SnGeTe2S2 (C2)
functional: PBEsol+D3
alloy formation enthalpy from the I-4 parent compounds SnGeS4 and SnGeTe4: 25.39 meV atom⁻¹